Calculated properties

Task: estimate the r²SCAN result for ZrRu2O6 (Pbcn).
Answer: formation enthalpy -1.93 eV/atom